Computed values

Calculations on the reaction H2 → H* + H* on bare Mo(110) (1.12 nm² cell) with RPBE//r2SCAN+rVV10 (remark: not checked against measurements) yield a reaction energy (from the separated reactants to the adsorbed products) of -1.15 eV. Calculations on the reaction Mo(CO)5* + H2 → Mo(CO)4(H2)* + CO on Si(100)-(2×1), with one H on each dimer atom, carrying the product of Mo(CO)6 → Mo(CO)5* + CO (1.18 nm² cell, gas at 10 Pa) with transition-state theory on ωB97M-V//r2SCAN+rVV10 (remark: not checked against measurements; a lower path may exist; the ligand could probably leave far faster unaided) yield a Arrhenius activation energy of the reaction from the adsorbed state (250 °C) of 1.40 eV, a log10 of the rate constant of the reaction from the adsorbed state in s⁻¹ (250 °C) of -1.3, a log10 of the reverse rate constant in s⁻¹ (250 °C) of 7.2 and a log10 of the reaction probability per collision (250 °C) of -13.3. Calculations on 4-atom W cluster on the Ru(0001) surface (lowest in energy among the heaped or upright isomers) with r2SCAN+rVV10 yield a shortest W-W distance within the cluster of 2.44 Å, a shortest distance to a surface Ru atom of 2.45 Å, a net Bader charge on the cluster of 1.38 e, a net Hirshfeld spin moment on the cluster of 0.0 μB and an adhesion energy against the free cluster frozen in this shape (positive if bound) of 15.64 eV. Calculations on the reaction CH2C(O)O* → CH2CO* + O* on Pt(111) with harmonic transition-state theory on optB88-vdW//rev-vdW-DF2 (remark: the same calculation in rev-vdW-DF2 missed its lab check on barriers) yield a log10 of the forward rate constant in s⁻¹ (200 °C) of 3.5, a log10 of the forward rate constant in s⁻¹ (300 °C) of 5.3, a log10 of the forward rate constant in s⁻¹ (400 °C) of 6.5 and a log10 of the backward rate constant in s⁻¹ (300 °C, per site at unit coverages) of 4.8. Calculations on the etch step (*O)2SiF2 + HF(g) + H2O(g) → (*O)SiF3 + *OH + H2O(g) (HF breaking the Si-O back bond, with H2O as the proton's relay) on amorphous SiO2 surface with 4.1 fluorine atoms per square nanometer (site: Si, initial bonds: F 1.56 Å, F 1.58 Å, O 1.60 Å, O 1.61 Å, bond broken: 1.61 Å, cell area: 1.45 nm²) with rev-vdW-DF2//r2SCAN+rVV10 (remark: not checked against measurements; one patch of a glass that a learned potential made; one site of one small amorphous model; the surface is metastable, as it has a lower form) yield a co-adsorption energy of both molecules before reaction (negative if bound) of -0.98 eV, a reaction energy (from the separated reactants to the separated products) of -0.30 eV, a reaction energy (from the separated reactants to the adsorbed products, before desorption) of -0.88 eV and a desorption energy of the gaseous product of 0.58 eV. With r2SCAN+rVV10, we obtain for the reaction O-H* + HfCp(NMe2)3 → O-Hf(C5H5)(NMe2)2* + HNMe2 (HfCp(NMe2)3 = (cyclopentadienyl)tris(dimethylamido)hafnium) at a full inhibitor layer of CF3COOH (bound by CF3COOH + OH* → C2O2F3* + H2O; 4.2 per nm²) on amorphous HfO2 film surface with an areal OH density of 6.7/nm² (cell footprint 1.19 nm²) (remark: not checked against measurements; an unconfirmed saddle; one patch of a glass that a learned potential made) a transition-state energy (relative to the separated reactants) of 0.90 eV, an activation barrier (from the adsorbed state) of 1.66 eV and a shift of the transition-state energy by the inhibitor (inhibited less uninhibited surface, each at its best site) of 2.63 eV. Calculations on interstitial H in a stack of amorphous SiO2 between Ru(0001) electrodes with 1.1 more O per nm² (separation of 1.1 Å from the electrode's top atomic plane facing interface 1, areal concentration 10.5×10¹³ cm⁻²) with HSE06 hybrid DFT (remark: one site in one model; run without spin; only one void was searched; not checked against measurements) yield a formation energy at the electrode's Fermi level (against H2 molecules) of -0.73 eV. With CCSD(T)//PBE0-D3(BJ), we obtain for the gas-phase reaction GeMe3(tBu) → GeHMe3 + Me2C=CH2 (remark: not checked against measurements) a reaction enthalpy at 298 K of 98.6 kJ/mol. Calculations on a Ga atom (neighbours O at 1.88, 1.90, 1.92, 2.06 and 2.19 Å; nearest metal In at 2.95 Å; 3.43 Å from the defect) at an O vacancy (charge +2; the missing O was bonded to 2 In and 2 Ga; nearest metals Ga at 2.0 Å, Ga at 2.3 Å, In at 2.5 Å, In at 2.5 Å and Ga at 3.0 Å) in a-InGaZnO4 obtained at a quenching rate of 3 K ps⁻¹ with HSE06 on r2SCAN geometries (remark: such values missed their lab check; a learned potential made the glass; the sign means little, as η is near 1) yield a quadrupole coupling C_Q of ⁷¹Ga of 27.4 MHz and a field-gradient asymmetry η of 0.92. With PBEsol + non-self-consistent spin-orbit coupling on rescaled r2SCAN geometries, we obtain for a suspended (110)-oriented film, 0.94 nm in thickness, of elemental tantalum (Ta) in Im-3m, cubic (thickness 4 ML, temperature 300 K, current direction [001]) (remark: not checked against measurements) a ballistic conductance per width of 19.3 G₀/nm, a ballistic conductance per cross-sectional area of 1.61 ×10¹⁵ S/m², a ratio to the bulk's ballistic conductance per area of 0.867 and a ratio to the bulk's conductivity (at the same constant relaxation time) of 0.747. With RPBE//r2SCAN+rVV10, we obtain for the removal of one surface atom as MoO3(g) on MoS2 monolayer with O on 2.9 S sites per nm² (simulation cell with a 1.40 nm² cross-section parallel to the surface) (remark: not checked against measurements; an upper bound) a removal energy (at the easiest site found, with any ligands taken from the surface) of 9.63 eV. With r2SCAN+rVV10, we obtain for the reaction H* + H* → H2(g) (recombinative desorption) at the two atoms of one dimer (Ge-H and Ge-H) on H-covered Ge(001)-2×1, strained by −1.5% in its plane (2.48 nm² cell) a zero-point correction to the activation barrier of -0.12 eV and a zero-point correction to the reaction energy (to the separated products) of -0.13 eV. Calculations on bis(cyclopentadienyl)dihydridomolybdenum adsorbed on bare TiSi2(001) in the C54 phase (10 Pa gas pressure, 1.57 nm² cell) with transition-state theory on optB88-vdW//r2SCAN+rVV10 (remark: not checked against measurements; the adsorbed molecule has a nearly broken bond; the slab has a lower form) yield a log10 of the equilibrium fractional coverage by the intact molecule, ignoring reactions (250 °C) of 0.0. With HSE06 hybrid DFT, we obtain for an O vacancy in amorphous Ga-Zn oxide (Ga:Zn = 1:1) (162-atom sample no. 1) (remark: a learned potential made the glass; not checked against measurements) a long-range migration barrier from the deepest site (charge +2) of 1.86 eV. Calculations on an O atom (bonded to 3 In; 2.62 Å from the defect) at an O vacancy holding one H (charge +1; as H on metal; the missing O was bonded to 2 In and 2 Ga; nearest metals Ga at 1.8 Å, Ga at 2.1 Å, In at 2.5 Å, In at 2.5 Å and Zn at 3.2 Å) in amorphous In-Ga-Zn oxide (In:Ga:Zn = 4:2:3) with r2SCAN meta-GGA (remark: such values missed their lab check; a learned potential made the glass) yield a quadrupole coupling C_Q of ¹⁷O of 5.67 MHz and a field-gradient asymmetry η of 0.14. With RPBE, we obtain for nitrogen at the coincidence-lattice interface of iridium (111) with the titanium-terminated (111) face of TiN (1.02 nm² of interface per solute atom, surface cell ratio 16:13, relative rotation 13.9°, residual TiN strain 0.8% / 0.8%) (remark: the same calculation in r2SCAN missed its lab check; an idealized interface, with no sites tried inside the TiN; the conductor would break within itself first) a Rice-Wang change in the work of separation per solute atom (negative if embrittling) (solute on the Ir fracture surface) of -0.67 eV. Calculations on Si on Ir's site in Ir in Fm-3m with LAK + defect scattering theory yield a residual resistivity in the dilute limit of 4.11 μΩ cm per at.%. With BEEF-vdW on rescaled rev-vdW-DF2 geometries, we obtain for the In_Co defect 2.1 Å beneath the Al/Co-terminated (110) surface of CoAl (remark: the same calculation in rev-vdW-DF2 missed its lab check on pure metals; metastable, as a structure with a displaced host atom lies over 1 eV lower) a substitution energy (In taken from gaseous InH3 minus 3/2 H2, Co returned to ferromagnetic solid Co) of 0.67 eV and a segregation energy (from the like site 4.1 Å deep, negative if this site is favored) of -1.02 eV. Calculations on substoichiometric polar Pca2_1 ZrO2 with uncompensated oxygen vacancies occupying 3.12% of the O sublattice (fully relaxed Zr32O62 supercell) with DFT-LDA (remark: not checked against measurements) yield a calculated band gap (counting any defect levels) of 1.26 eV. Calculations on tin on a rhenium site at an I2-type (0001) stacking fault in rhenium (Re) in P6_3/mmc, hexagonal with r2SCAN meta-GGA (remark: this method missed its lab check; the reference site may not be converged) yield a change in the fault energy per 1% of sites (estimated for a dilute random solution) of 0.8 mJ/m². Calculations on bond cleavage in CH3OH* yielding CH3* and OH* on the Sc/Si-terminated (010) facet of ScSi (axes chosen so that c < a < b) with rev-vdW-DF2 (remark: this method missed its lab check) yield an energy of the transition state relative to the gas-phase reactant of -0.12 eV. With PBEsol + Landauer transport, we obtain for the W/Ti2ON/W via interface, bcc (110) on both sides, with ≈10 Å of melt-quenched Ti2ON (best of 3 small samples by total energy, bottom/middle/top order, close-packed rows ∥ close-packed rows) (remark: the same calculation in r2SCAN missed its lab check on sharp joins of pure metals; a learned potential made the glass; the film has reacted with the leads; its magnetic state is unsure) a specific resistance of 5.09 fΩ m², a mean electron reflection probability of 81.9 % and a Landauer conductance per area of 0.1610 ×10¹⁵ S/m². Calculations on C on Al's site next to a vacancy of Al in alpha-Al2O3 in R-3c (charge -1, spin 1/2, about C1 symmetry, nucleus: Al with 6 O at 1.80 to 2.05 Å, 1.94 Å from the atom with the most spin) with HSE06 hybrid DFT (remark: the isotropic part lacks core polarization) yield a principal ²⁷Al hyperfine value (smallest in size) of -17.6 MHz, a principal ²⁷Al hyperfine value (middle in size) of -20.6 MHz and a principal ²⁷Al hyperfine value (largest in size) of -20.9 MHz. With r2SCAN+rVV10//rev-vdW-DF2, we obtain for rock salt vanadium(IV) carbide in Fm-3m, cubic (remark: not checked against measurements) a harmonic free energy of formation at 200 °C of -0.575 eV/atom, a harmonic free energy of formation at 300 °C of -0.572 eV/atom and a harmonic free energy of formation at 400 °C of -0.570 eV/atom. Calculations on the tetragonal polymorph of ZrO2 (P42/nmc) (polar-phase (011) in-plane lattice, ε_∥ = -2%, this phase in its lowest-energy epitaxial orientation) with r2SCAN meta-GGA (remark: not checked against measurements) yield a mean optical permittivity of 5.10. Calculations on gaseous RuFCl3 (name: trichlorofluororuthenium) with binary-encounter-Bethe (BEB) theory on Hartree-Fock orbitals with an ωB97M-V threshold (remark: not checked against measurements; Hartree-Fock's electronic state may differ from DFT's; a ground state's spin is unsure) yield an electron-impact ionization rate coefficient (Maxwellian electrons, kT = 2 eV) of 2.4e-16 m³/s, an electron-impact ionization rate coefficient (Maxwellian electrons, kT = 3 eV) of 2.1e-15 m³/s, an electron-impact ionization rate coefficient (Maxwellian electrons, kT = 5 eV) of 1.5e-14 m³/s and an electron-impact ionization rate coefficient (Maxwellian electrons, kT = 10 eV) of 8.7e-14 m³/s. Calculations on the reaction Mo((CH3)3CN)2(N(CH3)2)2(NH)* → Mo((CH3)3CN)2(N(CH3)2)(NH)* + N(CH3)2* on Mo/N-terminated β-Mo2N(001) with optB88-vdW//rev-vdW-DF2 (remark: the same calculation in rev-vdW-DF2 missed its lab check) yield an activation barrier from the adsorbed reactant of 0.49 eV. With RPBE ΔSCF on r2SCAN+rVV10 geometries, we obtain for a surface Ni atom (bonded to 6 Al and 3 Ni, and to Ti of the adsorbate; 0.2 Å below the adsorbate-free surface's top heavy atom) beside intact adsorbed TiF4 on bare NiAl(110) surface (θ = 1.08 nm⁻²) (remark: its lab check passed, but had no case like this) a core-level Ni 2p3/2 binding energy (from the Fermi level, calibrated to one measured line) of 853.43 eV and a core-level Ni 2p3/2 binding-energy shift (relative to the substrate's own line) of 0.56 eV. Calculations on [Sn(C2H8N2)(H2O)2]2+ (solvent: water) (distorted seesaw, singlet, ligand bound by 2 amine N; ligand, in any protonation state: ethylenediamine) with B3LYP-D4/C-PCM with no outer waters yield a shortest bond length from Sn to the ligand's amine N of 2.318 Å, a longest bond length from Sn to the ligand's amine N of 2.323 Å, a shortest bond length from Sn to water of 2.500 Å and a longest bond length from Sn to water of 2.517 Å. Calculations on antipolar orthorhombic ZrO2 (space group Pbca) in which gadolinium substitutes for 6.25% of the cations and fluorine for 3.12% of the anions (fully relaxed Zr30Gd2O62F2 supercell, one special quasi-random structure) with r2SCAN+rVV10 yield an effective coordination number of Gd of 7.0, a mean bond length of Gd of 2.284 Å, an effective coordination number of Zr of 6.8, a mean bond length of Zr of 2.151 Å, an effective coordination number of O of 3.4 and a mean bond length of O of 2.153 Å. With r2SCAN+rVV10, we obtain for W_As in α-diarsenic tritelluride (4i Wyckoff site, 6 Te neighbours, mean distance 2.87 Å) (remark: this charge state isn't settled) a Bader charge of the W atom (defect charge +3) of 0.97 e, a Bader charge of the W atom (defect charge +2) of 0.94 e, a Bader charge of the W atom (defect charge +1) of 0.91 e and a Bader charge of the W atom (defect charge -1) of 0.84 e. With HSE06 hybrid DFT, we obtain for a threefold-coordinated Ga atom with one dangling bond and three N neighbours, near the interface between SiO2 and the polar faces of GaN (0.7 Å into the GaN from interface 1, the Ga face, (0001), of GaN against SiO2, total charge 0, reaction: among the atoms of Ga• + HF, a step that breaks N-Ga, Ga-F and O-H and forms Ga-H, Ga-F and Ga-O) (remark: one path at one site in one model; a more direct path may be much lower; more than one step, with one saddle converged; not checked against measurements) an energy of the transition state relative to the neutral dangling bond alone and HF in the gas of 0.80 eV.